DFT results

crystal	functional	highest zone-center phonon frequency with LO-TO splitting [1/cm]
chalcopyrite CuGaS2	LDA	390